| Crystal | Space group | Case | Functional | Result |
|---|---|---|---|---|
| Mg2Ge2P3As | Pm | -2% uniaxial strain along [001] | r²SCAN | longest Ge–X distance (X = first-shell neighbor) 2.580 Å; avg. transverse strain εT 0.561 % |
| Sc4Mn2Fe2Si3Ge | Pm | -1.5% biaxial strain in the (010) plane | r²SCAN | longest Ge–X distance (X = first-shell neighbor) 2.787 Å; strain perpendicular to the (010) plane 1.252 % |
| Ba3Ga2Ge2 | Immm | -2.4% equibiaxial strain in (001) | r²SCAN | longest Ge–X distance (X = first-shell neighbor) 2.547 Å; strain perpendicular to the (001) plane 1.678 % |
| TaVGe | Imma | uniaxial [100] strain of -1.6% | r²SCAN | longest Ge–X distance (X = first-shell neighbor) 2.951 Å; avg. transverse strain εT 0.454 % |